Computed values

When WAs (#109) is calculated with DFT (r2SCAN), the volume is 16.3 Å³ per atom.
We ran GFN1-xTB (tight binding) on RuCo$_{2}$NiSi$_{8}$ (#160) and found that its volume is 14.6 Å³ per atom.
We ran PET-MAD-S 1.6 (machine-learned potential) on Hf$_{3}$Zr$_{4}$C$_{2}$N$_{5}$ (#107) (biaxial ε$_{∥}$ = +1.6%, (001) plane) and found that its volume is 12.5 Å³ per atom.
When NbW$_{2}$IrO$_{8}$ (#65) is calculated with PET-OMAD-S (machine-learned potential), the volume is 11.2 Å³ per atom.